Calculated properties

Compound	Symmetry	System	Theory	Result	measured
Zn<sub>3</sub>Hg<sub>2</sub>S<sub>4</sub>Se	I-4m2	-	r2SCAN	electron effective mass 0.12 m_e	-
MoMg<sub>2</sub>O<sub>5</sub>	Cmcm	P = 5 GPa	r2SCAN	lattice constant a 3.811 Å; lattice constant b 9.780 Å; lattice constant c 9.778 Å; density 4.093 g/cm³; mean distance to the nearest neighbour 1.911 Å; shortest distance from Mg to its first shell of neighbours 1.973 Å	-
Fe8Li3ZnGe4	I4/mmm	-	LDA	magnetic moment 0.86 μB/atom	-
beta-manganese dioxide	P4<sub>2</sub>/mnm	-	HSE06	lattice constant a 4.369 Å; lattice constant c 2.856 Å; density 5.296 g/cm³; mean distance to the nearest neighbour 1.866 Å; shortest distance from Mn to its first shell of neighbours 1.866 Å; longest distance from Mn to its first shell of neighbours 1.887 Å	a = 4.38, c = 2.85 Å (pyrolusite, powder, XRD), density = 5.026 g/cm³ (pyrolusite, specific gravity)